Computed values

We ran r2SCAN on Sc-site S at the commensurate Al$_3$Sc(111)/TiN(111) heterointerface, N-terminated on the TiN side (preferred site, area per solute 0.87 nm², surface cell ratio 1:4, relative rotation 0°, residual TiN strain -3.4% / -3.4%) (remark: an idealized interface, with no sites tried inside the TiN) and found that its closest S-Al separation at the solute atom is 2.37 Å, its closest S-N separation at the solute atom is 3.15 Å, its atoms-in-molecules (AIM) charge of the S solute atom is -1.75 e and its S solute Voronoi volume is 16.5 Å³.